DFT results

beta-Sn3N4 (P63/m), (0001) surface, 5.2 Å film | GGA-PBEsol | surface energy: 1.72 J/m2
Ti$_3$O$_2$ (R$\bar{3}$c, rhombohedral), (10$\bar{1}$1) surface plane, 4.2 Å thick film | MACE-MPA-0 (machine-learned potential) | surface energy: 1.61 J/m2
InSb-I, (110) surface plane, 9.2 Å thick film | LDA (remark: doubtful: it includes the strain energy of another functional's geometry) | surface energy: 0.54 J/m2
SiC$_3$ (R3m, rhombohedral), (11$\bar{2}$0) surface plane, 4.2 Å thick film | GGA-PBEsol | surface energy: 1.85 J/m2
monoclinic HfO$_2$, (010) surface plane, 5.2 Å thick film | GGA-PBEsol | surface energy: 2.69 J/m2
TiGeO$_4$ (Cmmm, orthorhombic), (010) surface plane, 9.6 Å thick film | r²SCAN | surface energy: 1.27 J/m2
ordered Ga$_{0.6}$Al$_{0.4}$Sb (I$\bar{4}$m2, tetragonal), (100) surface plane, 6.6 Å thick film | MACE-MPA-0+D3(BJ) (machine-learned potential) | surface energy: 0.67 J/m2
AlTi (P$\bar{6}$m2, hexagonal), (11$\bar{2}$0) surface plane, 8.5 Å thick film | GGA-PBE (remark: doubtful: it includes the strain energy of another functional's geometry) | surface energy: 1.51 J/m2
CdTi (P4/nmm, tetragonal), (100) surface plane, 7.2 Å thick film | GGA-PBEsol | surface energy: 1.61 J/m2
Pt3Hg (Pm-3m), (111) surface, 11.5 Å film | GGA-PBEsol | surface energy: 1.27 J/m2
GaInBP$_3$ (P3m1, trigonal), (11$\bar{2}$0) surface plane, 5.6 Å thick film | GGA-PBEsol | surface energy: 0.56 J/m2
rock-salt PbSe (Fm$\bar{3}$m, cubic), (001) surface plane, 9.3 Å thick film | r²SCAN | surface energy: 0.28 J/m2
Ti2HfCN2 (I4/mmm), (110) surface, 8.8 Å film | RPBE (remark: doubtful: it includes the strain energy of another functional's geometry) | surface energy: 1.05 J/m2
ZnHg$_4$CdSe$_6$ (Cm, monoclinic), (010) surface plane, 12.8 Å thick film | MACE-MPA-0 (machine-learned potential) | surface energy: 0.13 J/m2
TaSi$_2$ (I4/mmm, tetragonal), (001) surface plane, 8.2 Å thick film | CHGNet 0.3.0 (machine-learned potential) | surface energy: 0.65 J/m2
NbTiC$_2$ (R$\bar{3}$m, rhombohedral), (11$\bar{2}$0) surface plane, 7.7 Å thick film | PET-MAD-S 1.6 (machine-learned potential) | surface energy: 3.75 J/m2
ordered PbSe$_{0.2}$Te$_{0.8}$ (I4/mmm, tetragonal), (110) surface plane, 12.8 Å thick film | r2SCAN+rVV10 (remark: doubtful: it includes the strain energy of another functional's geometry) | surface energy: 0.26 J/m2
SnSSe (Imma, orthorhombic), (110) surface plane, 5.3 Å thick film | GGA-PBEsol | surface energy: 0.34 J/m2
pyrite-type ZnSe$_2$ (Pa$\bar{3}$, cubic), (110) surface plane, 6.6 Å thick film | PBE+D3(BJ) (remark: doubtful: it includes the strain energy of another functional's geometry) | surface energy: 0.66 J/m2
ordered Sc$_{0.75}$Al$_{0.25}$N (P2$_1$/m, monoclinic), (010) surface plane, 6.2 Å thick film | SCAN (remark: doubtful: it includes the strain energy of another functional's geometry) | surface energy: 2.68 J/m2
ordered In$_{0.5}$Al$_{0.5}$N (Pmc2$_1$, orthorhombic), (010) surface plane, 17.4 Å thick film | LDA (remark: doubtful: it includes the strain energy of another functional's geometry) | surface energy: 1.71 J/m2
face-centered cubic Ru, (001) surface plane, 16.9 Å thick film | r²SCAN (remark: doubtful: it includes the strain energy of another functional's geometry) | surface energy: 3.15 J/m2
rock-salt ScN (Fm-3m), (001) surface, 8.9 Å film | GGA-PBEsol | surface energy: 1.35 J/m2
ordered Hg$_{0.5}$Zn$_{0.5}$Te (R3m, rhombohedral), (11$\bar{2}$0) surface plane, 6.7 Å thick film | GGA-PBEsol | surface energy: 0.25 J/m2